Calculated properties

formula	symmetry	case	functional	remark	result
tetragonal Ag2 Au1 In1 Sn2	#115	-	BLYP	-	cell volume per atom 27 Å^3/atom
BN	F-43m	+3.6% uniaxial strain along [111]	GGA-PBEsol	-	strain energy per atom 21.34 meV/atom; uniaxial stress (tension positive) 31.34 GPa
tetragonal Ag1 Sn2	#140	-	GGA-PBEsol	-	ΔH_f 0.0 eV atom⁻¹
trigonal Al1 O3 Sn1	#162	-	PET-MAD-S 1.6 (machine-learned potential)	-	minimum optical phonon frequency ω_min at the Γ point (imaginary modes negative) 60.47 cm-1; mean κ_lat (T = 300 K) 17.77 W/m·K; lattice contribution to the thermal conductivity normal to the c axis at 300 K 19.39 W/m·K; c-axis lattice thermal conductivity at 300 K 14.52 W/m·K; direction-averaged lattice contribution to the thermal conductivity at 300 K with every element isotopically pure 18.07 W/m·K
tetragonal Al1 As1 In2 P2	#119	-	GGA-PBEsol	without LO-TO splitting	highest optical phonon frequency at Γ 394 cm-1
trigonal Pb1 Se3 Sr2	#164	-	r²SCAN	-	ΔH_f -1.8 eV atom⁻¹
trigonal Ca2 Sb2 Sr1	#164	-	r²SCAN	-	mass density 3.726 g/cm3; average nearest-neighbor distance 3.194 Å; lattice parameter a 5.141 Å; unit-cell parameter c 8.010 Å; ⟨d⟩ from the Sb site to its 7 NNs 3.311 Å
trigonal Pt3 Si3 Ti2 Zr1	#156	-1% equibiaxial strain in (0001)	r²SCAN	-	cell volume per atom 17 Å^3/atom